* a-C:H with a hydrogen content of 36 at.% (simulation cell C₉₆H₅₄), reaction C=C + HF → C(F)-CH of one molecule with one C=C bond, lowest-lying among such bonds considered: r2SCAN+rVV10 (remark: this method missed its lab check on reaction energies; the glass is a bond-switching model) product-state energy with the free molecule plus empty glass as the zero of energy (negative = more stable) -1.34 eV
* Si(001)-(2×1):H at an in-plane strain of −1.5%, reaction H* + H* → H2(g) (recombinative desorption) with one atom from each of two neighbouring top atoms that aren't dimerised (SiH-H and SiH-H), 2.29 nm² simulation cell: transition-state theory on RPBE//r2SCAN+rVV10 (remark: r2SCAN+rVV10 missed its lab check on barriers; a lower path may exist) log₁₀ of the first-order rate constant for barrier crossing at 400 °C, in s⁻¹ -5.0, log₁₀ of the first-order rate constant for barrier crossing at 600 °C, in s⁻¹ -0.7, log₁₀ of the first-order rate constant for barrier crossing at 800 °C, in s⁻¹ 2.0, log₁₀ of the first-order rate constant for barrier crossing at 1000 °C, in s⁻¹ 3.8
* amorphous oxide with a metal composition of In:Ga:Zn = 1:1:2, O atom (neighbours Ga at 1.86 Å (which has 4 O), Zn at 1.93 Å (4 O), Zn at 1.98 Å (4 O), Zn at 2.27 Å (4 O); 2.73 Å from the defect) at an O vacancy (charge 0; the missing O was bonded to 1 Ga and 2 Zn; nearest metals Ga at 1.5 Å, Zn at 1.6 Å, Zn at 1.7 Å, Zn at 3.2 Å and Ga at 3.3 Å), spectrum broadened by 1 eV, photon energies calibrated using the experimental ZnO peak: LAK with a full core hole on r2SCAN geometries (remark: such values missed their lab check; a learned potential made the glass) E_onset (O K-edge, σ = 0.25 Mb) 532.55 eV, O K-edge XAS centroid (528–548 eV) 538.45 eV, location of the 1st of 2 maxima in the O K-edge absorption cross-section 534.7 eV, E_peak (O K-edge XAS, 2nd of 2 peaks) 544.4 eV
* 5-layer stack of MoS2 in AbA BaB AcA CaC AcA stacking, atomic planes listed from the bottom, A/B/C for anions and a/b/c for cations: r2SCAN+rVV10 (remark: not checked against measurements) site-averaged electrostatic potential difference φ_2 − φ_1 (layers indexed bottom to top) 7.7 mV, areal density of electrons transferred upward from layer 1 to layer 2 -0.10 ×10¹² cm⁻², site-averaged electrostatic potential difference φ_3 − φ_2 (layers indexed bottom to top) -55.8 mV, areal density of electrons transferred upward from layer 2 to layer 3 1.78 ×10¹² cm⁻², site-averaged electrostatic potential difference φ_4 − φ_3 (layers indexed bottom to top) -1.4 mV, areal density of electrons transferred upward from layer 3 to layer 4 -0.02 ×10¹² cm⁻²
* gaseous NiCpF⁺, doublet, cation of: (cyclopentadienyl)fluoronickel: B2GP-PLYP-D3(BJ)//ωB97X-D3(BJ) quartet–doublet electronic energy gap (EQ − ED) 0.42 eV
* gas-phase dissociative electron attachment e⁻ + GaMe(OH)2 → Ga(OH)2⁻ + CH3: PBE0-D3(BJ)//ωB97X-D3(BJ) (remark: not checked against measurements) Eth (thermochemical, 0 K) 1.19 eV
* reaction Al(CH2CHCH2)(N(CH3)2)* → Al(N(CH3)2)* + CH2CHCH2* on Al/Rh-terminated RhAl(110): harmonic transition-state theory on rev-vdW-DF2 (remark: this method missed its lab check on barriers) base-10 logarithm of the forward reaction rate constant in s⁻¹ at 200 °C 7.2, base-10 logarithm of the forward reaction rate constant in s⁻¹ at 300 °C 8.4, base-10 logarithm of the forward reaction rate constant in s⁻¹ at 400 °C 9.3, log10 of the site-normalized backward rate constant in s⁻¹ at unit coverages, 300 °C 5.7
* Σ27 (115)[1-10] symmetric tilt grain boundary in CsCl-type NiAl: r2SCAN largest interstitial void radius, measured to the nearest nucleus 2.03 Å
* gaseous Mo(EtCp)(CO), name: carbonyl(ethylcyclopentadienyl)molybdenum: PBE0-D3(BJ)//ωB97X-D3(BJ) (remark: not checked against measurements; a ground state's spin is unsure) EA_adiab 0.76 eV, VDE (anion) 0.85 eV
* low-cristobalite SiO₂(101) carrying 4.9 single silanol (≡Si–OH) sites per nm², etch step (*NH)(*O)2SiF + HF(g) + H2O(g) → (*NH)(*O)SiF2 + *OH + H2O(g) (HF breaking the Si-O back bond, with H2O as the proton's relay; NH in place of one of the site's O neighbours), lateral cell size: 1.63 nm²: HSE06-D3(BJ)//r2SCAN+rVV10 calculated pre-reaction bandgap of the thin slab with surface states 6.91 eV, highest occupied level of the slab relative to the vacuum level before reaction -8.25 eV, vacuum-aligned LUMO level of the starting slab -1.34 eV, calculated E_LUMO − E_HOMO of the reacted thin slab (surface states counted, any gas product removed) 7.01 eV, vacuum-aligned highest occupied level of the product slab, free of gaseous products -8.43 eV, vacuum-referenced energy of the slab's lowest unoccupied state after reaction and desorption of any volatile product -1.41 eV
* bilayer of MoSSe (S-Mo-Se from the bottom) midway between AbA BcB and AbA CaC stacking, atomic planes listed from the bottom, A/B/C for anions and a/b/c for cations: optB86b-vdW (remark: not checked against measurements) electrostatic potential jump from the vacuum below to the vacuum above 1397.9 mV
* L12 Al₃Lu, r2SCAN lattice parameters and atomic positions: LAK + Boltzmann transport with a constant mean free path (remark: not checked against measurements) three-axis-averaged transverse orbital Δρ/ρ(0) at Bℓ = 100 T nm (ℓ the mean free path) 0.58 %, three-axis-averaged transverse orbital Δρ/ρ(0) at Bℓ = 1000 T nm (ℓ the mean free path) 19 %, orbital Δρ∥/ρ0 averaged over three axes at Bℓ = 100 T·nm 0.34 %, orbital Δρ∥/ρ0 averaged over three axes at Bℓ = 1000 T·nm 12 %
* model native oxide of Cu: Cu₂O(100), bridging OH coverage 5.6 per nm², reaction [C2H5O]* + Hf(NMe2)4 → NMe2* + [C2H5O]Hf(NMe2)3 (Hf(NMe2)4 = tetrakis(dimethylamido)hafnium) at a full inhibitor layer of ethanol (bound by EtOH + OH* → C2H5O* + H2O; 5.6 per nm²), in-plane cell area 1.43 nm², pressure of the gas 10 Pa: transition-state theory on optB88-vdW//r2SCAN+rVV10 (remark: not checked against measurements; a higher saddle may lie on the way; from a constrained structure, not a true saddle; in the adsorbed product the ligand only bridges to the surface; with estimated vibrations) log₁₀ of the net reaction rate per surface site (s⁻¹) at 150 °C, side reactions ignored -23.3, log₁₀ of the net reaction rate per surface site (s⁻¹) at 250 °C, side reactions ignored -19.9, log₁₀ of the net reaction rate per surface site (s⁻¹) at 350 °C, side reactions ignored -17.5
* zinc-blende SiGe, Ge-site vacancy, an ordered alloy, charge -3, spin 1/2, about C2v symmetry, nucleus: Ge with 4 Si at 2.40 to 2.47 Å, 2.47 Å from the atom with the most spin, mean of 4 alike: DD-PBE0 on HSE06 geometries (remark: a lower, rearranged state exists; the state is in doubt) net unpaired spin inside the atomic Voronoi polyhedron 0.013 electrons
* the gas-phase protolysis Zn(CH3)2 + CH3OH → Zn(CH3O)(CH3) + CH4: transition-state theory with Eckart tunneling on ωB97M-V//ωB97X-D3(BJ) (remark: this method missed its lab check on rates) base-10 logarithm of the limiting high-pressure rate constant k∞ in cm³ molecule⁻¹ s⁻¹ at 100 °C -22.3, base-10 logarithm of the limiting high-pressure rate constant k∞ in cm³ molecule⁻¹ s⁻¹ at 200 °C -20.4, base-10 logarithm of the limiting high-pressure rate constant k∞ in cm³ molecule⁻¹ s⁻¹ at 300 °C -19.1, base-10 logarithm of the limiting high-pressure rate constant k∞ in cm³ molecule⁻¹ s⁻¹ at 400 °C -18.2
* Al₂O₃(0001) (α phase, clean surface), ordered monolayer of the amine C10H6F17N (R-NH2 → RNH2*, R = 1H,1H,2H,2H-perfluorodecyl), molecules packed at 3.41 per nm², 2 to a cell: optB88-vdW on rev-vdW-DF2 geometries (remark: this kind of calculation missed its lab check; such changes were mostly too negative) coating-induced work function change Δφ from the vacuum level shift under flat-band conditions -1.09 eV